Q: What does B3LYP-D4/C-PCM give for the aqueous cleavage of the Ti-N bond of Ti(OOH)(OH)2-NHTi(OH)3 (a cluster model of titanium nitride in peroxide) by HF (3 additional explicit H₂O, etchant at 1 mol L⁻¹, path starting with binding of the new group at the metal center) (remark: this method missed its lab check; the metal has fewer neighbors than in many solids, so may react far more easily than its film; the metal may hold too few waters; ωB97M-V's barriers on metals are below measured ones; forms with a further bridge, which can be much lower, were left out)?
A: The Gibbs free energy increase at 25 °C between the two points that define the ωB97M-V barrier is 20.6 kJ mol⁻¹.